{"compound": "amorphous InGaZnO4 (cooled at 3 K/ps)", "system": "O atom (neighbours Ga at 1.88 Å (which has 4 O), In at 2.13 Å (6 O), In at 2.15 Å (5 O); 2.44 Å from the defect) at an O vacancy holding one H (charge +1; as H on metal; the missing O was bonded to 3 In and 1 Zn; nearest metals In at 2.1 Å, In at 2.1 Å, In at 2.5 Å, Zn at 2.7 Å and Ga at 3.1 Å)", "method": "r2SCAN meta-GGA", "remark": "such values missed their lab check; a learned potential made the glass", "¹⁷O quadrupole coupling constant (C_Q) [MHz]": 5.31, "asymmetry η_Q of the quadrupole coupling tensor": 0.60}